Calculated properties

crystal; space group; case; method; calculated band gap [eV]
AgIn; P-6m2; (11-20) surface, 9.7 Å film; PBE; 0.00
W2Ag; #69; -; LDA; 0.00
MgTiAgTl; -; slab cut parallel to the (110) plane, about 10 Å thick, with Pb for the outermost Tl; PBE; 0.00
In3GaN3As; #156; -; PBEsol; 0.00